undercoordinated C site (one dangling bond, three bonds to Si) occupied by N instead of C near the interface of SiO2 on {0001}-oriented 4H-SiC, distance from interface 2 1.0 Å, within 4H-SiC, (000-1) C-face in contact with SiO2 by HISS (remark: one site in one model; not checked against measurements) => passivation reaction energy (negative if exothermic) exchanging atoms with N2 molecules and graphite (Fermi level at mid-gap of 4H-SiC) -3.31 eV